1. intermetallic Sc₈Ru₂Zn [Imm2]: DFT-r2SCAN modulus of rigidity (G) 26.9 GPa, E-modulus 72.9 GPa, Poisson coefficient 0.35, crystallographic density Dx 4.61 g/cm^3, bulk modulus −V(∂P/∂V) 81.8 GPa, universal anisotropy 0.82
2. MnIBr [P2₁/c]: r2SCAN+U+rVV10 shifted to the HSE06 gap photon energy hν at the 1 per micron onset of direct absorption 4.29 eV, calculated absorption onset relative to the band gap 0.71 eV, photon energy hν at the 10 per micron onset of direct absorption 4.71 eV, optical absorption coefficient for vertical transitions at a wavelength of 589 nm 0.00 per μm, photovoltaic efficiency limit of a 0.5 μm film from direct optical transitions 0.1 %
3. PtIn6Si2O9 [Fm-3m]: DFT-r2SCAN bulk-to-shear modulus ratio 2.38, longitudinal wave speed cL 5.62 km s⁻¹, shear sound velocity 2.92 km s⁻¹, average elastic wave velocity vm 3.26 km s⁻¹, Debye temp. 406 K, glass limit of κ_lat 1.1 W/(m·K)
4. titanium platinum nitride (Ti₃PtN) [I4/mcm]: DFT-r2SCAN mean atoms-in-molecules (AIM) basin volume for Ti 9.6 Å^3, mean atoms-in-molecules (AIM) basin volume for Pt 28.2 Å^3, mean atoms-in-molecules (AIM) basin volume for N 11.1 Å^3
5. Cs3RbCo2Cl8 [P-3m1]: DFT-HSE06 calculated min. direct gap 4.74 eV
6. cesium cadmium iron chloride (CsCdFe₂Cl₈) [P1̄]: r2SCAN+U+rVV10 VB effective density of states at room temperature 4.6e+20 cm^-3, ΔE to next VB (same spin) 0.00 eV, energy spacing ΔE between the α- and β-spin valence-band tops 1.06 eV
7. intermetallic CaMgGa₃ [I4̄m2]: DFT-r2SCAN real relative permittivity (n² − k²) at 633 nm 4.0, Im(ε) at 633 nm 29
8. C20H16O2 [P-1]: r2SCAN+rVV10 heat of formation -0.07 eV atom⁻¹
9. SrPdPt2 [R-3m]: DFT-r2SCAN ρ × λ (worst axis) 58.7 ×10⁻¹⁶ Ω m²
10. Rb2HfSi3O9 [P63/m]: r2SCAN + spin-orbit coupling r2SCAN Eg w/ SOC 5.61 eV
11. sodium vanadium fluoride (Na₅V₃F₁₄) [Cccm]: DFT-HSE06 calculated min. direct gap 3.62 eV
12. C₄H₄F₃LiO₆S [P2₁/c]: r2SCAN+rVV10 shifted to the HSE06 gap principal index of refraction at λ = 589 nm with vibration direction 54° from c 1.47, refractive index n along [010] at λ = 589 nm 1.53, index of refraction at 36° to the a-axis for a wavelength of 589 nm 1.54
13. intermetallic HfTiPd₄Al₂ [P6̄m2]: DFT-r2SCAN bulk modulus B0 164 GPa
14. Fr3AuSe2 [R-3c]: r2SCAN+rVV10 E_hull 0.0 meV/atom, crystallographic density Dx 6.28 g/cm^3, ΔEf with SOC -1.057 eV atom⁻¹
15. potassium samarium thulium telluride (K₂SmTmTe₄) [P2/m]: r2SCAN+rVV10 atomic volume 35.0 Å3/atom
16. Ra(OH)₂·H₂O [Pmc2₁]: r2SCAN+rVV10 shortest O–H bond length 0.97 Å, shortest Ra–O bond length 2.86 Å
17. intermetallic Gd₂Co₂Al [Immm]: DFT-r2SCAN C11 131 GPa, C12 70.6 GPa, C13 55.8 GPa, C22 125 GPa, C23 58.9 GPa, C33 98.0 GPa
18. intermetallic MgRh₅Al₆ [Immm]: DFT-r2SCAN 4d orbital population per Rh atom (occupied states) 8.5, centre of gravity of the occupied Rh 4d states with respect to the Fermi energy -3.35 eV, 3p orbital population per Al atom (occupied states) 2.2, centre of gravity of the occupied Al 3p states with respect to the Fermi energy -4.45 eV
19. bismuth cobalt iron oxide (Bi₂CoFeO₆) [P4mm]: r2SCAN+U atomic volume 13.2 Å3/atom
20. barium cadmium antimonide (BaCd₂Sb₂) [P3̄m1]: r2SCAN+rVV10 highest ν_NQR(Sb) 18.4 MHz
21. PbVOBr4 [C2]: DFT-HSE06 maximum absolute local magnetic moment on V (atomic-sphere integration) 0.74 μ_B, maximum absolute local magnetic moment on O (atomic-sphere integration) 0.12 μ_B
22. Nb3Mo3Al2 [R32]: DFT-r2SCAN Im ε_inter at ħω = 0.5 eV 112, Im ε_inter at ħω = 0.75 eV 75, Im ε_inter at ħω = 1 eV 51, Im ε_inter at ħω = 1.25 eV 39, Im ε_inter at ħω = 1.5 eV 30, Im ε_inter at ħω = 2 eV 27
23. intermetallic Co₃Ir [Imm2]: DFT-r2SCAN density of states at the Fermi level with spin-orbit coupling 0.90 per eV per atom, E_coh (SOC) 5.05 eV atom⁻¹
24. intermetallic Pd₅Pt₆Cu [Immm]: DFT-r2SCAN shortest Pd–Pt bond length 2.70 Å, shortest Pd–Cu bond length 2.71 Å, NN Pd–Pd separation 2.74 Å, NN Pt–Pt separation 2.74 Å